Computed values

SevenNet-0 (machine-learned potential) run on monoclinic DyLuO4 (space group Cm, #8) (remark: doubtful: it relaxed to a cell whose proportions differ from the given one's by over 8%) finished: G_VRH = 48.75 GPa, VRH-averaged elastic modulus E = 129.9 GPa, Poisson's ratio (Voigt–Reuss–Hill average) = 0.333, longitudinal acoustic velocity (polycrystalline average) = 4.685 km/s, aggregate shear-wave velocity VS = 2.346 km/s, elastic Debye temperature θD = 337.2 K